First-principles data

Formula, System, Method, Remark, Result
"hydroxylated monoclinic HfO2(-111), with 2.3 terminal OH, 2.3 bridging OH and 2.3 H2O per nm²", "C atom (in C6H19HfN3; bonded to 3 H and N; C-N 1.47 Å; one of 2 alike) of reacted Hf(NMe2)4 (split into C6H19HfN3 (with H from the slab, on Hf and O) and C2H7N (with H from the slab, with no bond to the surface)), coverage 0.76 per nm²", HSE06 ΔSCF on r2SCAN+rVV10 geometries, "its lab check passed, but had no case like this; other products may be lower", "C 1s binding energy (referenced to the vacuum level of the adsorbate-free surface, calibrated to one measured line) 291.33 eV"
α-cristobalite SiO2(101) with 2.4 OSiMe3 and 2.4 OH per nm², "surface C atom (bonded to 3 H, and to C of the adsorbate; 0.2 Å above the adsorbate-free surface's top heavy atom) beside reacted HCHO (turned into C2H5O (with CH3 from the slab, on Si)), coverage 0.61 per nm²", HSE06 ΔSCF on r2SCAN+rVV10 geometries, "its lab check passed, but had no case like this; one of several forms of this termination; other products may be lower", "C 1s binding energy (referenced to the vacuum level of the adsorbate-free surface, calibrated to one measured line) 290.04 eV"
clean Si(111)-(2×2) adatom–rest-atom surface, "C atom (in CH3; bonded to 3 H, and to Si of the surface) of reacted AlMe2Cl (split into CH3AlCl (on Si) and CH3 (on Si)), coverage 0.65 per nm²", r2SCAN ΔSCF on r2SCAN+rVV10 geometries, "its lab check passed, but had no case like this; the real surface's full reconstruction is left out; other products may be lower", "C 1s binding energy (referenced to the vacuum level of the adsorbate-free surface, calibrated to one measured line) 288.97 eV"
clean (-111) face of ZrO2 in the monoclinic phase, "C atom (bonded to 3 H and In; C-In 2.19 Å) of intact adsorbed InMe3, coverage 0.75 per nm²", r2SCAN ΔSCF on r2SCAN+rVV10 geometries, "its lab check passed, but had no case like this", "C 1s binding energy (referenced to the vacuum level of the adsorbate-free surface, calibrated to one measured line) 288.52 eV"
"Ru(0001)-p(2×2)-O (θ = 1/4, hcp sites)", "C atom (bonded to 3 H and C; 2.8 Å above the adsorbate-free surface's top heavy atom; one of 2 alike) of intact adsorbed Mo(NtBu)2(NMe2)2, coverage 0.57 per nm²", PBEsol ΔSCF on r2SCAN+rVV10 geometries, "its lab check passed, but had no case like this", BE(C 1s) relative to the Fermi edge with single-line experimental calibration 284.48 eV